[r²SCAN+D3(BJ)] Au1 La8 Zn2 (No. 2), neutral Au-on-Zn antisite defect, 33-atom supercell, referenced to the pure elements: defect formation enthalpy ΔHf = -1.0 eV
[r2SCAN meta-GGA] Al1 As6 Ga2 In3 (No. 25), neutral As-site vacancy (site 2 of 4), 24-atom supercell, referenced to the pure elements: defect formation enthalpy ΔHf = 3.0 eV
[SevenNet-0 (machine-learned potential)] As1 Nb2 P1 (No. 8), neutral P-site vacancy (site 2 of 2), 24-atom supercell, referenced to the pure elements: defect formation enthalpy ΔHf = 3.1 eV
[PET-OMat-S+D3(BJ) (machine-learned potential)] Ga3 In1 S4 (No. 160), neutral In-site vacancy, 32-atom supercell, referenced to the pure elements: defect formation enthalpy ΔHf = 3.2 eV
[r²SCAN+D3(BJ)] Cd3 O12 Sn3 W1 (No. 146), neutral O interstitial, 38-atom supercell, referenced to the pure elements: defect formation enthalpy ΔHf = 1.0 eV
[r²SCAN+D3(BJ)-ATM] Al3 As4 In3 P2 (No. 156), neutral As-on-In antisite defect (site 2 of 3), 48-atom supercell, referenced to the pure elements: defect formation enthalpy ΔHf = 2.0 eV
[MACE-MPA-0 (machine-learned potential)] Ni3Ge (P63/mmc), neutral Ni-on-Ge antisite, 24-atom cell, Ni-rich: defect formation enthalpy ΔHf = 0.1 eV
[MS1] Cd5 S3 Se3 Zn1 (No. 146), neutral Cd-site vacancy (site 1 of 3), 24-atom supercell, referenced to the pure elements (remark: doubtful: it includes the strain energy of another functional's geometry): defect formation enthalpy ΔHf = 3.4 eV
[SOGGA11] Al3 Ce1 Ni2 (No. 191), neutral Ce-site vacancy, 36-atom supercell, referenced to the pure elements (remark: doubtful: it includes the strain energy of another functional's geometry): defect formation enthalpy ΔHf = 3.4 eV
[r2SCAN meta-GGA] Co2 Ga4 Zr3 (No. 174), neutral Ga-on-Co antisite defect (next to 3 Ga and 6 Zr), 27-atom supercell, referenced to the pure elements (remark: doubtful: a missing or small moment may come from starting with too little spin, or none): defect formation enthalpy ΔHf = -0.5 eV
[GGA-PBEsol] BaCuAs (P63/mmc), neutral Ba vacancy, 24-atom cell, from the pure elements (remark: doubtful): defect formation enthalpy ΔHf = 3.6 eV
[HSE06 hybrid DFT] Ba2 Mo1 O6 Ti1 (No. 225), neutral Mo-site vacancy, 40-atom supercell, referenced to the pure elements (remark: doubtful: it includes the strain energy of another functional's geometry): defect formation enthalpy ΔHf = 1.9 eV
[WC] Mg3Cd3Zn2O8 (Amm2), neutral Zn-on-Mg antisite (site 3 of 3), 32-atom cell, from the pure elements (remark: doubtful: it includes the strain energy of another functional's geometry): defect formation enthalpy ΔHf = 2.7 eV
[PET-OMat-S (machine-learned potential)] Fe1 Mn1 Ni1 Pd1 (No. 8), neutral Pd-site vacancy, 32-atom supercell, referenced to the pure elements: defect formation enthalpy ΔHf = 1.4 eV
[HSE06 hybrid DFT] Au1 Ca2 Pd3 (No. 166), neutral H interstitial defect, 24-atom supercell, referenced to the pure elements (remark: doubtful: it includes the strain energy of another functional's geometry): defect formation enthalpy ΔHf = 0.1 eV
[r2SCAN meta-GGA] Au1 In1 La1 Sr1 (No. 216), neutral Sr-site vacancy, 32-atom supercell, referenced to the pure elements: defect formation enthalpy ΔHf = 2.3 eV
[PET-OMAD-S (machine-learned potential)] Bi2 Rh1 Ti4 (No. 15), neutral Bi-on-Rh antisite defect, 28-atom supercell, referenced to the pure elements: defect formation enthalpy ΔHf = 2.1 eV
[HSE06 hybrid DFT] F6 H1 Hg1 Li2 (No. 12), neutral F-site vacancy (next to 1 Hg and 2 Li), 30-atom supercell, referenced to the pure elements (remark: doubtful: it includes the strain energy of another functional's geometry): defect formation enthalpy ΔHf = 0.3 eV
[vdW-DF2] Bi1 Cu1 Sn1 (No. 216), neutral Bi-on-Cu antisite defect, 24-atom supercell, referenced to the pure elements: defect formation enthalpy ΔHf = 0.6 eV
[SevenNet-l3i5+D3(BJ) (machine-learned potential)] WMo3S3Se5 (P1), neutral Se vacancy (site 1 of 5), 24-atom cell, from the pure elements: defect formation enthalpy ΔHf = 2.8 eV
[HSE06 hybrid DFT] Ba3WO5Cl2 (P21/m), neutral Cu interstitial, 44-atom cell, from the pure elements: defect formation enthalpy ΔHf = 3.2 eV
[r2SCAN meta-GGA] BaMnFeAs2 (I-4m2), neutral As vacancy, 25-atom cell, from the pure elements (remark: doubtful): defect formation enthalpy ΔHf = 2.7 eV
[DFT-LDA] C7 Nb3 Ta2 Ti2 (No. 8), neutral Ta-on-Ti antisite defect (site 2 of 2), 42-atom supercell, referenced to the pure elements (remark: doubtful: it includes the strain energy of another functional's geometry): defect formation enthalpy ΔHf = 0.5 eV
[GGA-PBEsol] Ag5 Al7 Y1 (No. 5), neutral Al-on-Ag antisite defect (next to 4 Ag and 6 Al), 26-atom supercell, referenced to the pure elements: defect formation enthalpy ΔHf = 0.4 eV
[r²SCAN+SOC] Ge1 N2 Sc3 (No. 194), neutral N interstitial, 36-atom supercell, referenced to the pure elements (remark: doubtful: it includes the strain energy of another functional's geometry): defect formation enthalpy ΔHf = -0.1 eV
[r2SCAN meta-GGA] I5 K1 Rb4 (No. 71), neutral I-site vacancy (site 1 of 3), 30-atom supercell, referenced to the pure elements: defect formation enthalpy ΔHf = 4.0 eV
[DFT-LDA] Ca1 In2 O6 Sn1 (No. 146), neutral In-site vacancy (site 1 of 2), 30-atom supercell, referenced to the pure elements (remark: doubtful: it includes the strain energy of another functional's geometry): defect formation enthalpy ΔHf = 9.2 eV
[PET-OMat-S (machine-learned potential)] Al3 Co3 Nb1 Ta1 (No. 99), neutral Ta-on-Nb antisite defect, 32-atom supercell, referenced to the pure elements: defect formation enthalpy ΔHf = 0.2 eV
[GGA-PBEsol] Cl2 I4 Rb2 Th1 (No. 12), neutral I-site vacancy, 36-atom supercell, referenced to the pure elements: defect formation enthalpy ΔHf = 3.4 eV
[HSE06 hybrid DFT] Rh5PdSe8 (I-4m2), neutral Se-on-Rh antisite (4-fold site), 28-atom cell, from the pure elements (remark: doubtful: it includes the strain energy of another functional's geometry): defect formation enthalpy ΔHf = 1.6 eV
[optPBE-vdW] Ag1 Cu2 Pt9 (No. 123), neutral Ag-on-Pt antisite defect (site 4 of 4), 48-atom supercell, referenced to the pure elements (remark: doubtful: it includes the strain energy of another functional's geometry): defect formation enthalpy ΔHf = 0.4 eV
[GGA-PBEsol] Au3 Mg2 Y3 Zn1 (No. 8), neutral Y-on-Mg antisite defect, 27-atom supercell, referenced to the pure elements (remark: doubtful: it relaxed to a cell whose proportions differ from the given one's by over 8%): defect formation enthalpy ΔHf = 0.4 eV